Calculated properties

monoclinic hafnium(IV) oxide [#14], Y(Hf)–V(O), charge 0, spin 1/2, on the O site with 3 Hf at a mean 2.08 Å, about C1 symmetry, nucleus: Hf with 6 O at 2.04 to 2.23 Å, 3.45 Å from the atom with the most spin / DFT-HSE06 (remark: hardly checked against measurements for such a metal; the orbital term is left out, and may be large; the isotropic part lacks core polarization) / ¹⁷⁷Hf principal hyperfine coupling constant (smallest in magnitude): 68.9 MHz / principal component of A(¹⁷⁷Hf) with the second-largest magnitude: 72.5 MHz / ¹⁷⁷Hf A-tensor eigenvalue of largest magnitude: 101 MHz
hafnium zirconate [#7], Al(Hf), polar orthorhombic phase, Hf and Zr in alternate (001) planes, charge 0, spin 1/2, about C1 symmetry, nucleus: Hf with 7 O at 2.01 to 2.44 Å, 2.44 Å from the atom with the most spin / DFT-HSE06 (remark: a lower, rearranged state exists; the isotropic part lacks core polarization) / ¹⁷⁷Hf principal hyperfine coupling constant (smallest in magnitude): -9.68 MHz / principal component of A(¹⁷⁷Hf) with the second-largest magnitude: -10.2 MHz / ¹⁷⁷Hf A-tensor eigenvalue of largest magnitude: -10.8 MHz
zircon-type hafnium(IV) silicate, V(Hf), charge -3, spin 1/2, about Cs symmetry, nucleus: Hf with 8 O at 1.96 to 2.36 Å, 2.35 Å from the atom with the most spin / DFT-HSE06 (remark: this charge is never the stable one; the isotropic part lacks core polarization) / ¹⁷⁷Hf principal hyperfine coupling constant (smallest in magnitude): -11.8 MHz / principal component of A(¹⁷⁷Hf) with the second-largest magnitude: -12.3 MHz / ¹⁷⁷Hf A-tensor eigenvalue of largest magnitude: -13.6 MHz